reaction of [Ru(C<sub>2</sub>H<sub>4</sub>NO<sub>2</sub>)(H<sub>2</sub>O)<sub>4</sub>]²⁺ with C<sub>2</sub>H<sub>4</sub>NO<sub>2</sub>⁻ in water to give [Ru(C<sub>2</sub>H<sub>4</sub>NO<sub>2</sub>)<sub>2</sub>(H<sub>2</sub>O)<sub>2</sub>]⁺ and 2 H<sub>2</sub>O, ligand, in any protonation state: glycinate by r2SCAN-D4/SMD//B3LYP-D4 with 12 explicit outer waters (remark: the same calculation in ωB97M-V/SMD missed its lab check; the method's mean absolute error on like measurements is 1.9 log units) => log10 of the binding constant at 25 °C 14.4
solution-phase equilibrium C<sub>3</sub>H<sub>3</sub>N<sub>2</sub>⁻ + [Mn(H<sub>2</sub>O)<sub>6</sub>]²⁺ ⇌ [Mn(C<sub>3</sub>H<sub>4</sub>N<sub>2</sub>)(OH)(H<sub>2</sub>O)<sub>4</sub>]⁺ + H<sub>2</sub>O (solvent: water), ligand, in any protonation state: imidazole by ωB97M-V/SMD//B3LYP-D4 with no outer waters (remark: this method missed its lab check; the method's mean absolute error on like measurements is 8.1 log units) => log10 of the binding constant at 25 °C 8.0, standard Gibbs energy of reaction at 25 °C -45.7 kJ/mol